With RPBE//rev-vdW-DF2, we obtain for the reaction Al(CH3)* + H* → Al* + CH4* on Al/Cu-terminated η2-CuAl(001) (axes b < c < a) (remark: this method puts whole depositions too far uphill) a ΔrE for separately adsorbed species of -0.09 eV.
Calculations on N2O* → N2* + O* on EtCp-precovered Rh(111) (1.9 EtCp/nm²) (in-plane cell area 1.57 nm²) with rev-vdW-DF2 (remark: not checked against measurements) yield a ΔrE for separately adsorbed species of -2.23 eV.